| Compound | Space group | Case | Functional | WF [eV] |
|---|---|---|---|---|
| ZnCu₂O₃ | Pmmn | (100) slab, slab thickness = 5.9 Å | vdW-DF3-opt2 | 4.97 |